r2SCAN predicts that CoPdOS [R3m] has an average electron speed at the Fermi level of 4.244 10⁵ m/s.